At the HSE06 hybrid DFT level, Pr₃Sb₅O₁₂ (space group I4̄3m) shows an ε_∞ of 4.30, an optical refractive index of 2.07, a birefringence of 0.000, a reflectance R (hν < E_g) of 0.122 and an electronic polarizability of 42.9 Å³ per formula unit. At the r2SCAN meta-GGA level, ZnSc2F8 (space group C2/m) shows an ε_∞ of 2.48, a lattice contribution to the static dielectric constant of 6.31, an optical refractive index of 1.57, a birefringence of 0.091, a reflectance R (hν < E_g) of 0.050 and an electronic polarizability of 10.5 Å³ per formula unit. According to HSE06 hybrid DFT, Ba₃ScRhO₆ (space group R3̄c) has an ε_∞ of 4.45, an optical refractive index of 2.11, a birefringence of 0.144, a reflectance R (hν < E_g) of 0.127 and an electronic polarizability of 21.6 Å³ per formula unit. At the HSE06 hybrid DFT level, inverse weberite ZnFeF₅·2H₂O shows an ε_∞ of 2.28, an optical refractive index of 1.51, a birefringence of 0.030, a reflectance R (hν < E_g) of 0.041 and an electronic polarizability of 9.30 Å³ per formula unit.